We ran DFT-r2SCAN on the Zn vacancy at the Zn core of the 30° Shockley partial in ZnSe [F-43m] (Burgers vector 1/6⟨112⟩, line along ⟨110⟩, glide plane (111), core structure: glide set, unreconstructed, one defect per 16.0 Å of line) and found that its distance of its best site from the core's centre (charge -2) is 0.2 Å and its excess Voronoi volume of its best site in the clean core (charge -2) is 14.5 %. We ran DFT-r2SCAN on C interstitial at a threading edge dislocation in SiC [P6_3mc] (4H polytype, b = 1/3⟨11-20⟩, line direction [0001], slip plane (1-100), lowest-energy core found, defect spacing 10.1 Å along the line) and found that its distance of its best site from the core's centre (charge 0) is 0.3 Å and its excess Voronoi volume of its best site in the clean core (charge 0) is 20.2 %.